DFT results

Within WC, Zr2N2O (space group #11) (initial structure: P-1) (remark: doubtful: it includes the strain energy of another functional's geometry) is found to have a ΔE relative to P21/m of -0.03 meV atom⁻¹.
Within PW91, MoAg (space group #166) (remark: doubtful: it includes the strain energy of another functional's geometry) is found to have a ΔE relative to P21/m of 114.5 meV atom⁻¹.
ordered W0.5Mo0.5 (space group #166) was studied in PET-OMat-S (machine-learned potential), where its ΔE relative to P21/m equals 398.1 meV atom⁻¹.
Within r2SCAN+rVV10, 1T-molybdenum(IV) telluride (space group #164) (remark: doubtful: it includes the strain energy of another functional's geometry) is found to have a ΔE relative to P21/m of 174.9 meV atom⁻¹.
NbW (space group #166) was studied in TPSS (remark: doubtful: it includes the strain energy of another functional's geometry), where its ΔE relative to P21/m equals 488.5 meV atom⁻¹.
Within PW91, CsCl-type NiTi (remark: doubtful: it includes the strain energy of another functional's geometry) is found to have a ΔE relative to P21/m of 56.17 meV atom⁻¹.
molybdic anhydride (space group #63) was studied in r2SCAN+rVV10 (remark: doubtful: it includes the strain energy of another functional's geometry), where its ΔE relative to P21/m equals 22.25 meV atom⁻¹.
BaSb2 (space group #205) was studied in PBE+D3 (remark: doubtful: it includes the strain energy of another functional's geometry), where its ΔE relative to P21/m equals 489.7 meV atom⁻¹.